formula; case; functional; result
[Fe(C2H5O7P2)(H2O)4]⁻ anion in water; "octahedral, quintet, ligand bound by 2 phosphoryl O, protonated at alcohol O and phosphoryl O; ligand, in any protonation state: 1-hydroxyethane-1,1-diphosphonate"; B3LYP-D4/C-PCM with no outer waters; "O–H distance for the bond involving the most positive hydrogen atom 0.971 Å; zero-point energy 510.4 kJ mol⁻¹; coordination number of Fe 6"
aqueous [GeCl2(OH)]⁻; trigonal pyramidal, singlet; B3LYP-D4/C-PCM with no outer waters; "O–H distance for the bond involving the most positive hydrogen atom 0.971 Å; zero-point energy 37.3 kJ mol⁻¹; coordination number of Ge 3"
[Ge(C2H4NO2)2(OH)3]⁻ anion in water; "octahedral, singlet, ligand bound by 2 amine N and 1 carboxyl O; ligand, in any protonation state: glycinate"; B3LYP-D4/C-PCM with no outer waters; "O–H distance for the bond involving the most positive hydrogen atom 0.969 Å; zero-point energy 479.8 kJ mol⁻¹; coordination number of Ge 6"
aqueous [TiF3(OH)(H2O)2]⁻; octahedral, doublet; B3LYP-D4/C-PCM with no outer waters; "O–H distance for the bond involving the most positive hydrogen atom 0.971 Å; zero-point energy 173.2 kJ mol⁻¹; coordination number of Ti 6"
WO2F2(OH)2³⁻ ion in water solution; octahedral structure, 2S + 1 = 2; B3LYP-D4/C-PCM with no outer waters; "O–H distance for the bond involving the most positive hydrogen atom 0.968 Å; zero-point energy 87.4 kJ mol⁻¹; coordination number of W 6"
[Cu(C7H6N2)(H2O)5]2+ in water; "octahedral, doublet, ligand bound by 1 ring N, protonated at ring N; ligand, in any protonation state: benzimidazole"; B3LYP-D4/C-PCM with no outer waters; "O–H distance for the bond involving the most positive hydrogen atom 0.972 Å; zero-point energy 639.7 kJ mol⁻¹; coordination number of Cu 6"
aqueous [Te(C4H3O6)(OH)4]⁻; "octahedral, singlet, ligand bound by 2 alcohol O, protonated at carboxyl O; ligand, in any protonation state: L-tartrate"; B3LYP-D4/C-PCM with no outer waters; "O–H distance for the bond involving the most positive hydrogen atom 0.976 Å; zero-point energy 355.0 kJ mol⁻¹; coordination number of Te 6"
[Sc(C3H3O4)(H2O)5]2+ in water; "pentagonal bipyramidal, singlet, ligand bound by 2 carboxyl O, protonated at carboxyl O; ligand, in any protonation state: malonate"; B3LYP-D4/C-PCM with no outer waters; "O–H distance for the bond involving the most positive hydrogen atom 0.972 Å; zero-point energy 498.6 kJ mol⁻¹; coordination number of Sc 7"
aqueous [La(H3SiO4)(OH)(H2O)6]⁺ ion; "square antiprismatic, singlet, ligand bound by 1 O, protonated at O ×3; ligand, in any protonation state: silicate"; B3LYP-D4/C-PCM with no outer waters; "O–H distance for the bond involving the most positive hydrogen atom 0.970 Å; zero-point energy 524.9 kJ mol⁻¹; coordination number of La 8"
[MoO2(C3H2O4)(C3H3O4)(OH)]²⁻ dissolved in water; "distorted octahedral, singlet, ligand bound by 3 carboxyl O, protonated at carboxyl O; ligand, in any protonation state: malonate"; B3LYP-D4/C-PCM with no outer waters; "O–H distance for the bond involving the most positive hydrogen atom 1.017 Å; zero-point energy 367.7 kJ mol⁻¹; coordination number of Mo 6"
aqueous [Ru(C5H7O2)2(H2O)2]⁺ ion; "octahedral, doublet, ligand bound by 4 carbonyl O; ligand, in any protonation state: acetylacetonate"; B3LYP-D4/C-PCM with no outer waters; "O–H distance for the bond involving the most positive hydrogen atom 0.973 Å; zero-point energy 725.0 kJ mol⁻¹; coordination number of Ru 6"
aqueous [Fe(C7H4O3)(H2O)4]⁺ ion; "octahedral, sextet, ligand bound by 1 carboxyl O and 1 phenolic O; ligand, in any protonation state: salicylate"; B3LYP-D4/C-PCM with no outer waters; "O–H distance for the bond involving the most positive hydrogen atom 0.972 Å; zero-point energy 513.0 kJ mol⁻¹; coordination number of Fe 6"
[Zr(H2PO4)2(H2O)6]2+ in water; "square antiprismatic, singlet, ligand bound by 2 phosphoryl O, protonated at phosphoryl O ×4; ligand, in any protonation state: phosphate"; B3LYP-D4/C-PCM with no outer waters; "O–H distance for the bond involving the most positive hydrogen atom 0.974 Å; zero-point energy 600.4 kJ mol⁻¹; coordination number of Zr 8"
[Ti(C2H3O2)(H2O)5]2+ in water; "pentagonal bipyramidal, doublet, ligand bound by 2 carboxyl O; ligand, in any protonation state: acetate"; B3LYP-D4/C-PCM with no outer waters; "O–H distance for the bond involving the most positive hydrogen atom 0.972 Å; zero-point energy 458.6 kJ mol⁻¹; coordination number of Ti 7"
[Hg(C6H5N3)(H2O)5]2+ in water; "distorted octahedral, singlet, ligand bound by 1 ring N, protonated at ring N; ligand, in any protonation state: benzotriazole"; B3LYP-D4/C-PCM with no outer waters; "O–H distance for the bond involving the most positive hydrogen atom 0.973 Å; zero-point energy 598.3 kJ mol⁻¹; coordination number of Hg 6"